Crystal; Symmetry; System; Method; Remark; Result
Cs3ReO5; Cmcm; -; LDA; -; "computed widest gap near the Fermi level 2.711 eV; computed gap between filled and empty levels 2.711 eV"
Ra2AsI; R-3m; -; PBEsol+SOC; -; "computed widest gap near the Fermi level 1.028 eV; computed gap between filled and empty levels 1.028 eV"
Ba3SiO5; I4/mcm; -; evGW@r²SCAN; -; "computed widest gap near the Fermi level 5.553 eV; computed gap between filled and empty levels 5.553 eV"
SrLaFeSnO6; Pc; neutral Fe vacancy, 40-atom cell; WC; "not the ground state; doubtful"; computed widest gap near the Fermi level 0.515 eV
Ag2CuAsO4; P1; Hg substituting for Ag (8-fold site), 1 in 10; HSE06; doubtful; computed widest gap near the Fermi level 1.073 eV
AlBNP; Pmc21; substitutional carbon on the nitrogen site, on 1 of 8 sublattice sites; HSE06; -; "computed widest gap near the Fermi level 0.820 eV; computed gap between filled and empty levels 0.000 eV"
InAl4PAs4; Imm2; neutral P-on-In antisite, 50-atom cell; MN15; doubtful; computed widest gap near the Fermi level 1.809 eV
KHBr2; P63/mmc; neutral hydrogen monovacancy, cell size N_atoms = 32; WC; -; "computed widest gap near the Fermi level 3.542 eV; computed gap between filled and empty levels 0.700 eV"